| compound | case | theory | new Si-O bond length in the product [Å] |
|---|---|---|---|
| β-Si3N4(0001) surface with 6.0 OH/nm² and 6.0 NH/nm² | reaction O-H* + Si2Cl6 → O-Si(SiCl3)Cl2* + HCl (first ligand exchange; SiCl3 = trichlorosilyl), 1.50 nm² supercell | r²SCAN+rVV10 | 1.62 |